Calculated properties

Formula	Functional	Remark	Result	experimental value
rhombohedral PdCoO₂(0001) deposited on triclinic In₄Sn₃O₁₂(001)	r²SCAN+rVV10 with HSE06 band edges	this method failed a lab check: a barrier's change between two metals on one substrate	φBn -0.0808 eV; φBp 2.86 eV	-
Fm-3m TaC(100) on P63/mmc GaSe(0001)	r²SCAN+rVV10 with HSE06 band edges	this method failed a lab check: a barrier's change between two metals on one substrate	φBn 0.137 eV; φBp 1.66 eV	-
orthorhombic Ni₂Si(100) deposited on orthorhombic Rb₂PtS₂(001)	r²SCAN+rVV10 with HSE06 band edges	this method failed a lab check: a barrier's change between two metals on one substrate	φBn 0.765 eV; φBp 1.64 eV	-
ErSi on Si(001)	r²SCAN with HSE06 band edges	this method failed a lab check: a barrier's change between two contacts on one III–V crystal; this method failed a lab check: a barrier's change between two nitrides or other such compounds on Si or Ge; 4f levels left out	φBn 0.427 eV; φBp 0.692 eV	ErSi on Si: Schottky barrier for electrons 0.28 eV (film, to inversion layer on p-type Si), Schottky barrier for holes 0.84 eV (p-type substrate)
Ag(111)/YF₃(001) interface	r²SCAN+rVV10 with HSE06 band edges	-	φBn 4.35 eV	-
Ru(0001)/TiO2-terminated BaTiO₃(001) interface	r²SCAN+rVV10 with HSE06 band edges	-	φBn 0.204 eV	-
Ru(0001)/MgO(001) interface	r²SCAN+rVV10 with HSE06 band edges	-	φBn 3.75 eV	-
Zr₅Si₃ contact on ZnTe(001)	r²SCAN with HSE06 band edges	this method failed a lab check: a barrier's change between two contacts on one III–V crystal; this method failed a lab check: a barrier's change between two nitrides or other such compounds on Si or Ge	φBn 1.24 eV; φBp 0.721 eV	-
Cr(110)/La₂SiO₅(1̄01) interface	r²SCAN+rVV10 with HSE06 band edges	-	φBn 2.05 eV	-
Fm-3m LaTe(100) on F-43m CdS(110)	r²SCAN+rVV10 with HSE06 band edges	this method failed a lab check: a barrier's change between two metals on one substrate	φBn -0.119 eV; φBp 2.23 eV	-
monolayer MoSSe (Se side down) on Mo(100)	r²SCAN+rVV10 with HSE06 band edges	the sheet didn't stay whole; this method failed a lab check: a barrier's change between two contacts, against spectra	φBn 0.912 eV; φBp 1.04 eV	-
cubic Al(100) deposited on cubic Bi₄Si₃O₁₂(110), fit 2	r²SCAN+rVV10 with HSE06 band edges	this method failed a lab check: a barrier's change between two metals on one substrate	φBn 2.23 eV; φBp 2.61 eV	-
trigonal TiSe₂(0001) deposited on cubic MgO(100)	r²SCAN+rVV10 with HSE06 band edges	this method failed a lab check: a barrier's change between two metals on one substrate	φBn 5.59 eV; φBp 1.10 eV	-
P63/mmc Tm(0001) on Ia-3 Pr2O3(110)	r²SCAN+rVV10 with HSE06 band edges	this method failed a lab check: a barrier's change between two metals on one substrate; 4f levels left out	φBn 0.584 eV; φBp 4.46 eV	-
trigonal PtSe₂(0001) deposited on monoclinic LaVO₄(001)	r²SCAN+rVV10 with HSE06 band edges	this method failed a lab check: a barrier's change between two metals on one substrate	φBn 1.62 eV; φBp 3.50 eV	-
tetragonal TaO₂(101) deposited on cubic Si(111)	r²SCAN+rVV10 with HSE06 band edges	this method failed a lab check: a barrier's change between two metals on one substrate	φBn 0.635 eV; φBp 0.480 eV	-
I41/amd Mo2N(001) on Pm-3m SrTiO3(100)	r²SCAN+rVV10 with HSE06 band edges	this method failed a lab check: a barrier's change between two metals on one substrate	φBn 0.200 eV; φBp 3.14 eV	-
P63/mmc Hf(0001) on P63mc BeO(0001)A	r²SCAN+rVV10 with HSE06 band edges	this method failed a lab check: a barrier's change between two metals on one substrate	φBn 4.27 eV; φBp 5.33 eV	-
P63/m Nb3Se4(10-10) on I-42d SiO2(001)	r²SCAN+rVV10 with HSE06 band edges	this method failed a lab check: a barrier's change between two metals on one substrate	φBn 3.40 eV; φBp 4.43 eV	-
Fm-3m Ag(100) on Cmce Ba5Sb4(100)	r²SCAN+rVV10 with HSE06 band edges	this method failed a lab check: a barrier's change between two metals on one substrate	φBn 0.208 eV; φBp 0.505 eV	-
Ccce AuSn4(001) on P-3m1 Ge2Sb2Te5(0001)	r²SCAN+rVV10 with HSE06 band edges	this method failed a lab check: a barrier's change between two metals on one substrate	φBn 0.00296 eV; φBp 0.330 eV	-
cubic TiRu(100) deposited on cubic KCl(100)	r²SCAN+rVV10 with HSE06 band edges	this method failed a lab check: a barrier's change between two metals on one substrate	φBn 1.37 eV; φBp 5.22 eV	-
Im-3m Na(110) on F-43m YPtSb(110), fit 2	r²SCAN+rVV10 with HSE06 band edges	this method failed a lab check: a barrier's change between two metals on one substrate	φBn 0.757 eV; φBp -0.114 eV	-
ZrNCl monolayer contacted by Ta(110)	r²SCAN+rVV10 with HSE06 band edges	this method failed a lab check: a barrier's change between two contacts, against spectra	φBn -0.0304 eV; φBp 2.91 eV	-
cubic YMg(111) deposited on trigonal SrZn₂P₂(0001)	r²SCAN+rVV10 with HSE06 band edges	this method failed a lab check: a barrier's change between two metals on one substrate	φBn 0.755 eV; φBp 0.690 eV	-
BiOI monolayer contacted by Au(110)	r²SCAN+rVV10 with HSE06 band edges	this method failed a lab check: a barrier's change between two contacts, against spectra	φBn -0.365 eV; φBp 2.42 eV	-
orthorhombic ScSi(010) deposited on tetragonal TeO₂(100), fit 2	r²SCAN+rVV10 with HSE06 band edges	this method failed a lab check: a barrier's change between two metals on one substrate	φBn 1.28 eV; φBp 2.85 eV	-
cubic Ir(100) deposited on tetragonal CaMoO₄(001)	r²SCAN+rVV10 with HSE06 band edges	this method failed a lab check: a barrier's change between two metals on one substrate	φBn 0.855 eV; φBp 3.96 eV	-
PdSi on CdSe(10-10)	r²SCAN with HSE06 band edges	this method failed a lab check: a barrier's change between two contacts on one III–V crystal; this method failed a lab check: a barrier's change between two nitrides or other such compounds on Si or Ge	φBn 0.0654 eV; φBp 1.35 eV	-
hexagonal Nb₂GaC(0001) deposited on cubic CdS(111)A	r²SCAN+rVV10 with HSE06 band edges	this method failed a lab check: a barrier's change between two metals on one substrate	φBn 0.214 eV; φBp 1.90 eV	-
Im-3m Mo(100) on R-3m CuFeO2(01-12)	r²SCAN+rVV10 with HSE06 band edges	this method failed a lab check: a barrier's change between two metals on one substrate	φBn 0.714 eV; φBp 1.00 eV	-
hexagonal Ti₂AlC(0001) deposited on orthorhombic BaTiO₃(100)	r²SCAN+rVV10 with HSE06 band edges	this method failed a lab check: a barrier's change between two metals on one substrate	φBn 0.158 eV; φBp 3.36 eV	-